## MnCo2Pt5Ni2 in P2/m, #10
optB86b-vdW results
density of states within about 0.2 eV of the Fermi level: 1.076 states/eV per atom
spin polarisation near the Fermi level: -39.12 %
largest spin moment on one atom: 3.439 μB

## CoCuAl2 in Cmme
r2SCAN+rVV10 results
density of states within about 0.2 eV of the Fermi level: 0.104 states/eV per atom